Within r2SCAN+rVV10, Al(iPr)3 adsorbed on bare Cu(111) (molecular adsorbate, areal density 0.67 nm⁻²) is found to have a shortest interfacial Al-Cu bond, adsorbate Al to substrate Cu of 2.56 Å, a shortest interfacial C-Cu bond, adsorbate C to substrate Cu of 2.16 Å, a largest-magnitude change in Al-C bond length on adsorption (signed) of 0.318 Å, a largest-magnitude change in C-H bond length on adsorption (signed) of 0.021 Å and a maximum change in C–C bond length upon adsorption of -0.012 Å.